First-principles data

According to r2SCAN, Ni2Si2Ti (space group No. 139) has a local magnetic moment on Ti of 0.11 μB and a local magnetic moment on Ni of 0.12 μB.
At the r2SCAN level, InLaSnY (space group No. 38) shows a local magnetic moment on La of 0.10 μB and a local magnetic moment on Y of 0.12 μB.
At the r2SCAN+rVV10 level, CuC12N4H8Br2 (space group No. 2) shows a local magnetic moment on Cu of 0.57 μB and a local magnetic moment on Br of 0.09 μB.
At the r2SCAN level, Ir2O7Sc2 (space group No. 227) shows a local magnetic moment on Ir of 0.49 μB.
At the r2SCAN level, Al2Cu4MnSc (space group No. 123) shows a local magnetic moment on Sc of -0.04 μB and a local magnetic moment on Mn of 3.78 μB.
According to r2SCAN+U+rVV10, Br8Fe2KMn (space group No. 1) has a local magnetic moment on Mn of -4.46 μB.
At the r2SCAN level, Cd3RuY10 (space group No. 194) shows a local magnetic moment on Ru of -0.09 μB.
At the r2SCAN level, CaLa2Rh (space group No. 166) shows a local magnetic moment on Ca of 0.08 μB.
According to r2SCAN+U, MgCrTi(PO4)3 (space group R3c) has a local magnetic moment on Cr of 2.38 μB.
According to r2SCAN, FeS6Ti3 (space group No. 148) has a local magnetic moment on Fe of 3.30 μB and a local magnetic moment on S of 0.06 μB.
According to r2SCAN, Mn2Pd9Sb (space group No. 123) has a local magnetic moment on Mn of 4.18 μB.
At the r2SCAN level, Co2Pt8V (space group No. 12) shows a local magnetic moment on V of -1.45 μB and a local magnetic moment on Co of 2.17 μB.
At the r2SCAN+rVV10 level, AcCl8Na2Np (space group No. 10) shows a local magnetic moment on Np of 3.76 μB.
According to r2SCAN, Ca8AgN4 (space group I4/m) has a local magnetic moment on N of 0.03 μB.
According to r2SCAN, EuH3Pd (space group No. 221) has a local magnetic moment on Eu of 6.74 μB.
At the r2SCAN level, FePd8 (space group No. 139) shows a local magnetic moment on Fe of 3.60 μB.
At the r2SCAN level, AgCe2LiO2Te2 (space group No. 115) shows a local magnetic moment on Ce of 0.94 μB.
At the r2SCAN+U+rVV10 level, Ag3MoI2Br6 (space group C2/m) shows a local magnetic moment on Mo of 2.20 μB and a local magnetic moment on I of -0.18 μB.
According to r2SCAN, Cs5Eu2F13 (space group No. 12) has a local magnetic moment on Eu of 5.49 μB.
According to r2SCAN+U, BiU3O4 (space group P4/mmm) has a local magnetic moment on Bi of -0.17 μB and a local magnetic moment on O of -0.04 μB.
At the r2SCAN level, VRuGe (space group P-3m1) shows a local magnetic moment on Ru of 0.04 μB.
At the r2SCAN+U level, Bi3MnO6 (space group No. 36) shows a local magnetic moment on Mn of 3.28 μB.
According to r2SCAN, Co4Fe (space group No. 12) has a local magnetic moment on Fe of 2.92 μB.
According to r2SCAN, CoLaY3 (space group No. 12) has a local magnetic moment on La of 0.03 μB and a local magnetic moment on Co of 0.03 μB.
According to r2SCAN, TiWMoMn (space group F-43m) has a local magnetic moment on Ti of -0.44 μB, a local magnetic moment on W of -0.35 μB, a local magnetic moment on Mo of 0.20 μB and a local magnetic moment on Mn of 1.56 μB.
According to r2SCAN, La3NpO8Rb3 (space group No. 166) has a local magnetic moment on Np of 2.60 μB.
According to r2SCAN+U, Na4Ce2Br9 (space group P-3c1) has a local magnetic moment on Ce of 1.33 μB.
At the r2SCAN level, Sc2Au17 (space group R-3m) shows a local magnetic moment on Sc of 0.34 μB.
At the r2SCAN+U+rVV10 level, CrMn5O12 (space group No. 12) shows a local magnetic moment on Cr of 1.79 μB.
At the r2SCAN level, Ba2NbNpO6 (space group No. 12) shows a local magnetic moment on Np of 3.16 μB and a local magnetic moment on Nb of 0.14 μB.
According to r2SCAN, CoNiRh (space group No. 11) has a local magnetic moment on Co of 2.13 μB, a local magnetic moment on Ni of 0.91 μB and a local magnetic moment on Rh of 0.83 μB.
According to r2SCAN+rVV10, Cl4NpO2Rb2 (space group No. 12) has a local magnetic moment on Np of 0.81 μB and a local magnetic moment on O of -0.04 μB.